[MACE-MPA-0 (machine-learned potential)] CrFeP₂ (P3̄m1): volume per atom = 11.9 A^3/atom
[r2SCAN] Sc2ZrN2S2 (P-6m2): volume per atom = 17.0 A^3/atom